{"compound": "Sc2GaN3", "space_group": "Immm", "method": "PBE", "unit cell dimension a [Å]": 3.143, "lattice constant b [Å]": 4.515, "c-axis lattice parameter [Å]": 9.324, "ρ [g/cm^3]": 5.061, "mean nearest-neighbor separation [Å]": 2.193}
{"compound": "HfNbO4", "space_group": "R-3m", "system": "(0001) in-plane biaxial strain of -1%", "method": "PBEsol", "(0001) out-of-plane strain [%]": 1.349}